crystal	method	remark	diffusion barrier of the Mn interstitial or interstitialcy along [1̄11] [eV]	diffusion barrier of the Mn interstitial or interstitialcy along [25̄7] [eV]
Mn diffusion along the Σ13 (431)[-111] symmetric tilt grain boundary in fcc Cu	r²SCAN	this method missed its lab check; may depend on the cell's width	1.78	1.78